Computed values

a Ru2Rh3Pt4(100) slab (space group C2/m, no. 12) (5.5 Å film) was studied in HSEsol, where its electronic DOS in a window of about ±0.2 eV centered on the Fermi energy equals 0.928 states/eV per atom.